triclinic (NH4)2K3Al4TaF22 (P1)
functional: hybrid DFT (HSE06)
theoretical band gap: 6.68 eV